First-principles data

C10H10Cl6IN2P (No. 12) by HSE06+D3(BJ) (remark: doubtful) → hole effective mass mh* harmonically averaged over directions 2.072 m₀
Ca10SeSTe8 (C222) by GAM (remark: doubtful: it includes the strain energy of another functional's geometry) → E_form -1.12 eV/atom
La2GaTe (R-3m) by HSE06 hybrid DFT → longitudinal wave velocity of the polycrystalline aggregate 3.762 km s⁻¹, speed of sound (shear waves, polycrystal) 2.018 km s⁻¹, Debye temperature from elastic constants 209.9 K
Lu2AsTe (P63/mmc) by rev-vdW-DF2 → average DOS within approximately ±0.2 eV of the Fermi level 0.418 states/eV per atom
Rh8Cu (No. 139) by PET-OMat-S (machine-learned potential) → cell volume per atom 13.9 Å^3/atom
MnCo2Ir2ZnGa2 (No. 99) by MACE-MPA-0 (machine-learned potential) → cell volume per atom 13.0 Å^3/atom
Mn2CoZnC (P4/mmm) by DFT (PBEsol) → B0 203 GPa
C7H3IN4 (No. 4), at 4.5 GPa by rVV10 → hole effective mass mh* harmonically averaged over directions 0.887 m₀
tetragonal cesium tin bromide by HSE06 hybrid DFT → cell volume per atom 39.8 Å^3/atom
Sc4IrCu3 (No. 123) by r2SCAN+rVV10 → cell volume per atom 16.7 Å^3/atom
K3TeF (Pm-3m) by PBEsol+D3(BJ) → cell volume per atom 26.6 Å^3/atom
nickel orthosilicate spinel, +1% biaxial strain in the (001) plane by r2SCAN+rVV10 → net magnetization 0.57 μB per atom
AgIn5 (No. 140), at 2 GPa by SevenNet-l3i5 (machine-learned potential) → cell volume per atom 24.9 Å^3/atom
CdHgSSe (Ima2), +2% biaxial strain in the (001) plane by DFT (PBEsol) → calculated band-gap energy 0.00 eV
Ta3NbRu4 (I4/mmm), +1.6% uniaxial strain along [110] by DFT (PBEsol) → cell volume per atom 15.6 Å^3/atom
Au3Ge (No. 44) by r2SCAN meta-GGA → E_form 0.09 eV/atom
Sc3VN4 (No. 13) by r2SCAN meta-GGA → net magnetization 0.00 μB per atom
Pt5Ni3 (No. 65), spins alternating (100) planes by r2SCAN meta-GGA → net magnetization 0.00 μB per atom
SrMg4O5 (No. 12) by MACE-MPA-0 (machine-learned potential) → cell volume per atom 11.6 Å^3/atom
inverse perovskite Ti3AlN, +2.4% uniaxial strain along [001] by MACE-MPA-0 (machine-learned potential) → E_strain 4.714 meV/atom, σ (uniaxial, tension positive) 4.431 GPa
CoFe3Ni4 (No. 123), +3% shear strain between [100] and [001] by r2SCAN meta-GGA → net magnetization 1.65 μB per atom
GdAg2In (No. 225), +6.75% shear strain between [110] and [001] by r2SCAN meta-GGA → net magnetization 1.81 μB per atom
sulfur (No. 58), at 4.5 GPa by r2SCAN+D3(BJ) → distance from S to its farthest first-shell neighbor 2.043 Å, ΔV/V0 -18.53 %
In2ZrCl6 (No. 162), at 4.5 GPa by DFT-LDA → cell volume per atom 23.9 Å^3/atom
Ba2SnTiO6 (Fm-3m), -1.5% uniaxial strain along [110] by PET-MAD-S 1.6 (machine-learned potential) → E_strain 2.563 meV/atom, σ (uniaxial, tension positive) -4.153 GPa
Ga4AlN2As3 (No. 160), at 10 GPa by DFT (PBEsol) → cell volume per atom 16.1 Å^3/atom
SnGe3Se3Te (No. 38), -1% biaxial strain in the (100) plane by HSE06 hybrid DFT → lowest photon energy hν with α ≥ 10 μm⁻¹ 1.153 eV, R at 589 nm 61.88 %, refractive index at 589 nm 5.470, 589 nm extinction coefficient 3.942, refractive index at 193 nm 1.219, 193 nm extinction coefficient 1.826
potassium hexafluoroiridate(V) (No. 166) by DFT (PBEsol) (remark: doubtful: two programs disagree under PBEsol) → R at 589 nm 10.44 %, refractive index at 589 nm 1.955, refractive index at 193 nm 2.308, 193 nm extinction coefficient 0.375
WNi8 (No. 139), +2.4% uniaxial strain along [100], other dimensions held by MEAM (force field) → E_strain 7.244 meV/atom, σ (uniaxial, tension positive) 8.157 GPa
Ta6V2Pd (No. 71), +0.5% uniaxial strain along [010] by r2SCAN meta-GGA → distance from Ta to its farthest first-shell neighbor 3.289 Å, ⟨ε⊥⟩ -0.161 %
carbon dioxide (No. 60) by GW (G0W0@HSE06) → calculated band-gap energy 11.01 eV
Sc6Ru3Ir2 (No. 71) by DFT (PBEsol) → average DOS within approximately ±0.4 eV of the Fermi level 0.569 states/eV per atom, Voigt–Reuss–Hill shear modulus 50.17 GPa, modulus of elasticity (Hill average) 134.2 GPa, Hill-averaged Poisson ratio 0.338, longitudinal wave velocity of the polycrystalline aggregate 4.947 km s⁻¹, speed of sound (shear waves, polycrystal) 2.449 km s⁻¹